When anatase HfO2 in I41/amd, tetragonal is calculated with DFT-PBE (remark: doubtful), the relative energy (fluorite-type polymorph taken as zero) is -96.33 meV/atom.